When Ti3ZrN2S2 in P3m1, trigonal is calculated with HSE, the heat of formation is -1.69 eV/atom. We ran HSE on Ta6CN2 in P312 and found that its heat of formation is -0.96 eV/atom.